Q: What does PET-MAD-S 1.6 (machine-learned potential) give for ε-FeSi-type nickel monosilicide (+1.6% equibiaxial strain in (001))?
A: The strain energy per atom is 1.119 meV per atom and the mean in-plane stress (negative in compression) is 1.091 GPa.

Q: What does PBE give for orthorhombic TbNiGa₄ in Cmcm, orthorhombic?
A: The formation enthalpy is -0.54 eV/atom.

Task: estimate the PBEsol result for an atomically thin sheet of boron nitride (strained +1.5% along both in-plane axes).
Answer: IP 5.95 eV

Q: What does PBE give for rhombohedral AlBAs₂ in R3m, rhombohedral (+2.4% axial strain in the [1-100] direction)?
A: The avg. transverse strain εT is -0.421 %.

Task: estimate the rev-vdW-DF2 result for Al2B2N3P in Pmm2.
Answer: DOS near EF (about ±0.2 eV) 0.180 states/eV per atom

Task: estimate the PBEsol result for orthorhombic LiCaN in Pnma, orthorhombic (-2% equibiaxial strain in (001)).
Answer: static εr 12.9

Task: estimate the PBEsol result for hexagonal Ti₃Pt₃GeSi₂ in P-62m, hexagonal.
Answer: mean atomic volume 15.0 Å3/atom

Task: estimate the PBE result for BaNiO3-type barium zirconium selenide (at 3 GPa).
Answer: cell length a 7.066 Å, c lattice constant 6.270 Å, ρ 5.702 g cm⁻³, mean nearest-neighbor separation 2.847 Å, min. Ba–1NN distance 3.535 Å and longest Ba–X distance (X = first-shell neighbor) 3.672 Å

Task: estimate the PET-OMat-S (machine-learned potential) result for tetragonal CaHfNi₂C₂ in P-4m2, tetragonal (-2% equibiaxial strain in (001)).
Answer: mean atomic volume 14.2 Å3/atom

Q: What does GW (G₀W₀@PBE) give for monoclinic HfTi₂SiO₈ in Pm, monoclinic (+3% axial strain in the [010] direction)?
A: The calculated smallest direct gap is 3.467 eV.

Task: estimate the PBE result for Ru3NiCuAl3 in Amm2 (+1% biaxial strain in the (001) plane).
Answer: mean atomic volume 13.3 Å3/atom

Q: What does MS2 give for an atomically thin sheet of ordered W₀.₅Mo₀.₅S₂?
A: The E_vac − E_CBM is 4.32 eV.